H interstitial near the HfO$_{2}$–Ge(001) interface, 0.2 Å into the amorphous HfO2 from interface 1, the upper (001) face of Ge against HfO2, bonded to 1 O at charge +1, bonded to 1 O at charge -1 / HSE (remark: one site in one model; one charge is only metastable; includes a wider rearrangement of the stack; the H stays a proton, with its electrons on the stack's own atoms; not converged with the cell's size; this method missed its lab check; includes rebonding) / energy level above the valence band of germanium for a vertical change of charge state from 0 to +1 0.09 eV / energy gained by relaxing the defect in charge state +1 from the geometry of charge state 0 0.87 eV / ΔQ between the relaxed geometries of charge states +1 and 0 37.4 amu^½ Å
near-interface Ge dangling bond with three Ge back-bonds at GeO$_{2}$/Ge(110), depth in Ge = 0.7 Å, relative to interface 2 / HSE (remark: one site in one model; this method failed its lab check on Si and SiC) / energy level above the valence band of germanium for a vertical change of charge state from 0 to -1 0.57 eV / energy gained by relaxing the defect in charge state -1 from the geometry of charge state 0 0.42 eV / energy level above the valence band of germanium for a vertical change of charge state from -1 to 0 -0.18 eV / energy gained by relaxing the defect in charge state 0 from the geometry of charge state -1 0.33 eV / ΔQ between the relaxed geometries of charge states 0 and -1 4.8 amu^½ Å